Simulation summary

When t-Hf0.5Zr0.5O2 (P42/nmc) with 3.12% N on the anion sites and 1.56% compensating O vacancies (per O site) (stress-free, one quasi-random Hf16Zr16O61N2 cell) is calculated with PBEsol (remark: the same calculation in r2SCAN+rVV10 missed its lab check), the energy difference from the polar Pca2_1 phase, E − E(Pca2_1) is 29.7 meV per formula unit.
When an In atom (bonded to 5 O; 3.93 Å from the defect) at an O vacancy (charge +2; the missing O was bonded to 1 In and 2 Ga; nearest metals Ga at 2.1 Å, In at 2.1 Å, Ga at 2.2 Å, Ga at 2.6 Å and Ga at 3.4 Å) in a-In-Ga-O (cation ratio In:Ga = 1:2) is calculated with LAK on r2SCAN geometries (remark: such values missed their lab check, which had only other elements; a learned potential made the glass; includes a lasting rearrangement of the glass), the ¹¹⁵In C_Q is -213 MHz.
When the gas-phase EI fragmentation C2H2 + e⁻ → [CH]⁺ + CH + 2e⁻ (parent molecule: acetylene) is calculated with ωB97M-V//ωB97X-D3(BJ), the thermodynamic threshold (T = 0 K) is 20.48 eV.
We ran detailed balance with unit sticking on optB88-vdW//rev-vdW-DF2 on CH3 on Al/Ir-terminated IrAl(110) (remark: the same calculation in rev-vdW-DF2 missed its lab check on binding energies) and found that its base-10 logarithm of the desorption rate constant in s⁻¹ at 200 °C is -4.3, its base-10 logarithm of the desorption rate constant in s⁻¹ at 300 °C is -0.9 and its base-10 logarithm of the desorption rate constant in s⁻¹ at 400 °C is 1.5.
We ran RPBE//r2SCAN+rVV10 on the reaction SiHCl(g) + H* → SiH2Cl* (insertion in a surface bond) at a surface Si atom at a step's edge on H-terminated 4H-SiC(000-1) with bilayer steps (2.62 nm² cell) (remark: not checked against measurements) and found that its energy of adsorption before reaction, with negative values for bound states is -0.29 eV and its reaction energy from separated reactants to product is -1.38 eV.
We ran r2SCAN+rVV10 on MeOH adsorbed on hydroxylated monoclinic HfO2(-111), with 2.3 terminal OH, 2.3 bridging OH and 2.3 H2O per nm² (coverage 0.76 per nm², intact) and found that its E_def,surf is 0.19 eV, its adsorbate deformation energy is 0.04 eV, its interaction energy of the deformed adsorbate and surface is -1.44 eV, its nonlocal dispersion contribution to the adsorption energy is -0.22 eV, its adsorption ΔZPE is 0.07 eV and its highest harmonic wavenumber of the adsorbate is 3536 1/cm.
When gaseous Ti(NEtMe) (name: (ethylmethylamido)titanium) is calculated with ωB97M-V without VV10//ωB97X-D3(BJ) (remark: not checked against measurements; a ground state's spin is unsure), the isotropic static electronic polarizability is 21.6 Å3.
When the aqueous cleavage of the Si-O bond of SiF3-OSi(OSiH3)3 (a cluster model of SiO2) by HF2⁻ (3 further explicit waters, etchant at 1 mol/L, associative path) is calculated with ωB97M-V/C-PCM//B3LYP-D4 (remark: this method missed its lab check), the Gibbs free energy of the reactant complex relative to the separated reactants at 25 °C is 30.5 kJ/mol, the free energy of intermediate 1 (adduct) at 25 °C with respect to the separated reactants is -23.3 kJ/mol, the Gibbs free energy of TS2 (Si–F bond formation with H transfer) relative to the separated reactants at 25 °C is -8.1 kJ/mol, the ΔG of the second intermediate vs. separated reactants (adduct, 25 °C) is -22.9 kJ/mol, the relative free energy ΔG of the adduct INT3 at 25 °C with the separated reactants as reference is -41.9 kJ/mol and the ΔG of the product complex vs. separated reactants (25 °C) is -42.0 kJ/mol.
When an α-In2Se3 vdW bilayer stacked AbBcA BaCcB with fourfold coordination in the two outer cation planes (under a vertical pressure of 4 GPa, sites lettered from the bottom, anions in capitals) is calculated with LDA (remark: not checked against measurements; a layer's own planes slip at some shifts, so it may keep its form only by symmetry), the E_VBM − E_vac (top side) is -4.780 eV and the E_CBM w.r.t. the vacuum above the top surface is -4.595 eV.
We ran PBEsol + Boltzmann transport on LiIr (P-6m2) (remark: the same calculation in r2SCAN missed its lab check) and found that its phonon-limited electrical resistivity along a at 673 K is 14.1 μΩ cm, its phonon-limited electrical resistivity along c at 673 K is 3430 μΩ cm and its average electrical resistivity over crystal directions at 673 K, phonon scattering only is 21.1 μΩ cm.
When the etch reaction NiF2(s) + HCl(g) → NiFCl(g) + HF(g) of NiF2 (bulk) (P42/mnm) is calculated with RPBE//r2SCAN+rVV10 (remark: only r2SCAN+rVV10 has a lab check's verdict), the ΔE_overall per atom removed is 1.00 eV.
We ran HSE06 on the •Si≡Si3 defect near the Al2O3/Si(001) interface (0.9 Å into the Si from interface 1, the upper (001) face of Si against Al2O3, total charge 0, reaction: Si• + NH3 → Si-NH2 + H) (remark: one path at one site in one model; the bonds that change differ from those named; the released atom ends up bonded, not free; not checked against measurements) and found that its energy of the reaction-path starting point relative to the neutral dangling bond and NH3 at infinite separation is -0.17 eV and its relative energy of the transition state (zero: separated neutral dangling bond and NH3 gas molecule) is 1.75 eV.
When a vacancy of O next to a vacancy of O in MgO (Fm-3m) (in its lowest form at each charge) is calculated with HSE06 (remark: the supercell may bias an open shell's anisotropy; not checked against measurements), the minimum dE_f/dε over defect orientations for biaxial tensile strain in the (001) plane, q = +1, E_F at the VBM is -70 meV/%, the maximum dE_f/dε over defect orientations for biaxial tensile strain in the (001) plane, q = +1, E_F at the VBM is -52 meV/%, the lowest slope of formation energy vs. tensile strain among defect orientations, uniaxial stress along [110], charge +1, Fermi level at the valence band maximum is -33 meV/% and the maximum strain derivative of the defect formation energy over orientations, uniaxial tension along [110], charge state +1, Fermi level at the VBM is -19 meV/%.
We ran RPBE on a 3-atom Ir cluster on TiN(111), with a full layer of NH in the places of the next N (lowest form found, unreacted with the surface) (remark: the same calculation in r2SCAN+rVV10 missed its lab check; rests on an intact structure that is metastable against reacting with the surface; an idealized termination) and found that its binding energy per atom relative to isolated adatoms (positive = bound) is 0.87 eV, its E_detach (one atom to an isolated adatom) is 1.37 eV, its energy per metal atom referenced to the bulk phase of the metal is 3.29 eV and its E_b/n relative to isolated gas-phase atoms (positive = bound) is 3.24 eV.
We ran HSE06 on r2SCAN geometries on an O atom (bonded to 2 In and 2 Zn; to 1 In and 2 Zn without the defect; 3.45 Å from the defect) at an O vacancy (charge +2; the missing O was bonded to 1 Ga and 2 Zn; nearest metals Zn at 2.4 Å, Ga at 2.5 Å, Zn at 2.7 Å, Zn at 3.0 Å and Zn at 3.4 Å) in amorphous In-Ga-Zn oxide (In:Ga:Zn = 5:1:3) (remark: such values missed their lab check; a learned potential made the glass; includes a lasting rearrangement of the glass) and found that its ¹⁷O quadrupole coupling C_Q (eQV_zz/h) is -2.70 MHz.
We ran RPBE//rev-vdW-DF2 on MoO2Br2(a) → MoOBr2(a) + O(a) on the Mo(110) surface with a preadsorbed silicon density of 10.7 atoms/nm² (1.12 nm² cell) (remark: an adsorbed state may be short-lived; the barrier may be far too high, as the path may not begin at the reactant's lowest pose; only an estimate, as no saddle converged) and found that its activation barrier relative to the adsorbed reactant is 0.75 eV.
We ran r2SCAN+rVV10 on Cu3 adsorbed on the α-cristobalite SiO2(101) surface with 4.9 Si-H groups per nm² (lowest flat-lying form) (remark: the flat form may be barely stable, or a saddle) and found that its shortest Cu-Cu internuclear distance in the cluster is 2.27 Å, its d_min to surface H is 1.63 Å, its net Bader charge of the cluster is -0.01 e, its sum of the Hirshfeld spin moments of the cluster atoms is 0.8 μB and its cluster/support interaction energy with the isolated cluster kept at its adsorbed geometry (positive for attraction) is 1.29 eV.
When the reaction Mg-O + H2O → Mg-OH + H-O of one molecule with one Mg-O bond in amorphous CaMgSi2O6 (at one 1.97 Å bond picked as typical, with the attacked Mg bonded to 6 O, and the leaving O to 1 Si, 1 Mg and 1 Ca at angles of 101° and 129° to the bond) is calculated with r2SCAN on r2SCAN+rVV10 geometries (remark: barely checked against measurements; a learned potential made the glass; other bonds change too; probably about 0.2 eV too low, to judge by coupled cluster on molecules; the search is unsure in glasses with a metal; the attacked bond doesn't fully break), the saddle-point energy (isolated molecule + pristine glass taken as zero) is 0.49 eV.
When Fe on Si's site in Si2N2O (Cmc21) (charge -1, spin 5/2, about C1 symmetry, nucleus: N with 2 Si at 1.67 to 1.68 Å and 1 Fe at 1.90 Å, 1.9 Å from the atom with the most spin) is calculated with HSE06, the isotropic ¹⁴N hfcc is 5.17 MHz, the axial part b of the ¹⁴N hyperfine interaction (A∥ = a_iso + 2b) is 0.81 MHz, the C_Q(¹⁴N) is -1.32 MHz, the electric field gradient asymmetry parameter is 0.72, the atomic spin population (Voronoi partitioning) is 0.156 electrons and the net s-electron spin within the atom's projector augmented-wave sphere is 0.010 electrons.
We ran optB88-vdW//r2SCAN+rVV10 on the reaction Mo(CO)6 → Mo(CO)5* + CO* at a full inhibitor layer of pyrrole (bound by pyrrole → C4H4N* + ½ H2; 4.7 per nm²), less one molecule per cell, on bare W(110) surface (1.48 nm² cell) (remark: not checked against measurements; from a constrained structure, not a true saddle) and found that its transition-state energy relative to the separated reactants is -0.19 eV, its barrier height measured from the adsorbed state is 0.81 eV and its transition-state destabilization by the inhibitor (positive if raised), inhibited minus uninhibited surface at their respective best sites is 4.31 eV.
We ran r2SCAN+rVV10//rev-vdW-DF2 on splitting of Ru(PF3)5* into Ru(PF3)4* and PF3* on the (0001) face of ruthenium with preadsorbed nitrogen at 3.8 × 10¹⁴ cm⁻² (1.59 nm² cell) (remark: the same calculation in rev-vdW-DF2 missed its lab check on clean surfaces' barriers; an adsorbed state may be short-lived; the barrier may be too high, as the path starts above the reactants' lowest state; further bonds break past the saddle) and found that its reverse barrier height, E_b,rev, from products at infinite separation on the surface is 3.57 eV.
When the gas-phase dissociative ionization e⁻ + GeMe3Br → GeMe2Br + CH3⁺ + 2 e⁻ is calculated with B2GP-PLYP-D3(BJ)//ωB97X-D3(BJ) (remark: not checked against measurements), the thermodynamic threshold (T = 0 K) is 13.11 eV.
When the cleavage of the Sn–O bond by aqueous F⁻ in the Sn(OH)3-OSn(OH)3 cluster model of SnO2 (4 further explicit waters, etchant at 1 mol/L, a path on which the metal first binds the new group) is calculated with ωB97M-V/SMD//B3LYP-D4 (remark: this method missed its lab check; the metal has fewer neighbors than in many solids, so may react far more easily than its film; the metal may hold too few waters; ωB97M-V's barriers on metals are below measured ones; forms with a further bridge, which can be much lower, were left out), the Gibbs free energy barrier at 25 °C (largest rise from the reactants or any preceding minimum) is 48.8 kJ/mol and the per-bond log10 TST rate (rate in s⁻¹) for 1 M etchant at T = 25 °C is 4.2.
We ran r2SCAN on N at a vacancy trap on the Al sublattice of tetragonal AlTi (P4/mmm, tetragonal) (N next to 1 Al and 4 Ti) (remark: not checked against measurements; run without spin, though r2SCAN would give the crystal moments) and found that its vacancy trapping energy of interstitial nitrogen neglecting zero-point energy (positive when trapping is favorable) is 0.79 eV and its E_bind(N_i–vacancy) incl. ZPE (attraction positive) is 0.79 eV.